Calculated properties

According to RPBE//r2SCAN+rVV10, the etch step (*Si)3SiF + HCl(g) → (*Si)2SiClF + *SiH (HCl breaking the Si-Si back bond) on Si(111), with one H on each top Si atom (1.15 nm² cell) (remark: r2SCAN+rVV10 missed its lab check on barriers) has an activation barrier (from the adsorbed state) of 2.07 eV, a transition-state energy (relative to the separated reactants) of 2.04 eV and a reverse barrier of 1.58 eV. At the rev-vdW-DF2//r2SCAN+rVV10 level, the reaction AsH3 → AsH2* + H* (opening one of the surface's Si-O bonds) on SiO2 (amorphous, dried, strained exposed Si, 1.4 free OH/nm²) (supercell area of 1.45 nm²) (remark: r2SCAN+rVV10 missed its lab check on barriers; one patch of a glass that a learned potential made; the slab has a lower form) shows an activation barrier (from the adsorbed state) of 1.15 eV and a transition-state energy (relative to the separated reactants) of 0.79 eV.